Computed values

RhSi (Pnma), random distribution of Rh on the Si sublattice, 12% of Si sites, equivalent to 6.0 per 100 total lattice sites | r²SCAN on PBEsol geometries (remark: many defects may have changed form on relaxing; a cell changed shape, which a film might not allow) | N(EF) 0.42 states/(eV atom)
Hf (P6₃/mmc), I2-type BSF on (0001), ε∥ = −2% (biaxial, in-plane, tension positive) | PBEsol on r²SCAN geometries (remark: not checked against measurements) | fault energy per unit area 311 mJ/m²
silicon-substituted tetragonal ZrO₂ (P42/nmc) with a cation doping level of 12.5% and sequential dopant filling of adjacent cation layers parallel to (100) of the ferroelectric phase, no applied stress or strain, modeled with a Zr₂₈Si₄O₆₄ cell | DFT-r2SCAN (remark: the same calculation in r2SCAN+rVV10 missed its lab check; the tetragonal cell is distorted, and is tetragonal only on average) | mean static k value at fixed strain 29.1 | minimum principal value of the static relative permittivity tensor at fixed strain 19.0 | intermediate principal clamped static permittivity ε^S 32.8 | greatest principal value of the static relative permittivity tensor at zero strain change 35.6
the reaction Ru(cyclo[CH2CHCHCHCHCH])(PhEt)* → Ru(PhEt)* + cyclo[CH2CHCHCHCHCH]* on Ru(10-15), PhEt: ethylbenzene | rev-vdW-DF2 (remark: this method puts whole depositions too far uphill) | reaction energy with each species adsorbed separately -0.79 eV
m-HfO₂, interstitial C (Cᵢ), total magnetic moment 1 μB for q = -1 and 0 μB for q = -2, metastable configuration at q = -1 | DD-r²SCAN (remark: one charge is never the lowest (negative U); such values missed their lab check) | structural relaxation energy of the q = -1 state from the atomic positions of the q = -2 state 1.17 eV | Huang–Rhys factor in charge state -1, starting from the geometry of charge state -2 35 | effective phonon energy at charge -1, -1/-2 configuration coordinate 28 meV | structural relaxation energy of the q = -2 state from the atomic positions of the q = -1 state 1.21 eV | Huang–Rhys factor in charge state -2, starting from the geometry of charge state -1 31 | effective phonon energy at charge -2, -1/-2 configuration coordinate 33 meV
pristine molybdenum (110) substrate, surface Mo atom (bonded to 10 Mo, and to W and Cl of the adsorbate; level with the adsorbate-free surface's top heavy atom; one of 2 alike) beside the adsorbed product of the step WCl5 → WCl4* + Cl*, adsorbed at an areal density of 0.89/nm² | RPBE ΔSCF on r²SCAN+rVV10 geometries (remark: its lab check passed, but had no case like this; the product may have lower forms) | EB(Mo 3d5/2) (EF = 0, calibrated to one experimental line) 227.67 eV | Mo 3d5/2 CLS relative to the substrate component -0.23 eV
dissociation of adsorbed CH₃CCH₂ into adsorbed CH₃CCH and H on the Co/Si-terminated CoSi(100) surface | rev-vdW-DF2 (remark: this method missed its lab check) | barrier height from the adsorbed reactant to the transition state 1.10 eV
reaction (Cp)* → CHCHCHCHCH* on Si-terminated hexagonal MoSi2(10-11) | optB88-vdW//rev-vdW-DF2 (remark: not checked against measurements) | reaction energy with each species adsorbed separately -0.59 eV